TiMo5Ir2 in P-4m2 (+4.5% uniaxial strain along [100]) was studied in HSE06, where its DOS within ~0.2 eV of E_F equals 0.572 states/eV per atom.
Within AM05, SrCaO4 in C2 is found to have a formation energy of -2.15 eV atom⁻¹.
C4H10Br2CuN10 in P-1 (at 8 GPa) was studied in rVV10, where its largest local spin magnetic moment μ_spin equals 0.519 μ_B.
Within PBEsol, TaCu2 in Fmmm (remark: doubtful: it relaxed to a cell whose proportions differ from the given one's by over 8%) is found to have a cell volume per atom of 13.5 Å³ per atom.
Sn6H12N3OP in R3m was studied in MACE-MPA-0+D3(BJ) (machine-learned potential), where its elastic constant C44 equals 4.27 GPa and its Voigt-Reuss-Hill Poisson ratio ν_VRH equals 0.320.
Zr3NbGa2C2 in P-3m1 (P-3m1 order with 0% unlike pairs) was studied in OFR2 (remark: doubtful: it includes the strain energy of another functional's geometry), where its configurational energy (P3m1 ordering taken as zero) equals 9.542 meV per atom.
CaBi2TiO6 in R3 (at 8 GPa) was studied in RS-DDH, where its computed band gap equals 4.20 eV.
Within PBEsol, InMnVH6 in P312 is found to have a calculated density of 4.215 g/cc, an average distance from each atom to its closest neighbor of 1.749 angstrom, a unit-cell parameter a of 4.183 angstrom, a lattice parameter c of 5.894 angstrom and a mean H-site bond distance (CN = 2) of 1.735 angstrom.
Within PBEsol+D3(BJ), PbZnS2 in P4/mmm (on the lattice of PbZnSe2) is found to have a DOS within ~0.2 eV of E_F of 0.208 states/eV per atom and an average electron speed at the Fermi level of 6.304 10⁵ m/s.
Within r²SCAN, TiCr5Ga2 in P-4m2 (+3% uniaxial strain along [100]) (remark: doubtful) is found to have an average distance from each atom to its closest neighbor of 2.304 angstrom.
Within EAM (force field), WCuAl in Imma (remark: without LO-TO splitting) is found to have a highest Γ-point phonon frequency of 460 cm-1.
Within r²SCAN, V6MnCo in Cmmm (at 10 GPa) is found to have a unit-cell parameter a of 5.726 angstrom, a cell length b of 17.18 angstrom, a lattice parameter c of 5.727 angstrom, a calculated density of 7.421 g/cc, an average distance from each atom to its closest neighbor of 2.470 angstrom and a shortest bond length from V to its first coordination sphere of 2.460 angstrom.